DFT results

## monoclinic zirconium oxide, Y-Si pair (Y_Zr–Si_Zr), charge 0, spin 1/2, about C1 symmetry, nucleus: Zr with 7 O at 2.05 to 2.27 Å, 2.27 Å from the atom with the most spin
HSE06 results
remark: a lower, rearranged state exists; the isotropic part is numerically unsure by about 3 MHz; the isotropic part lacks core polarization
principal ⁹¹Zr hyperfine value (smallest in size): 5.73 MHz
principal ⁹¹Zr hyperfine value (middle in size): 5.77 MHz
principal ⁹¹Zr hyperfine value (largest in size): 7.04 MHz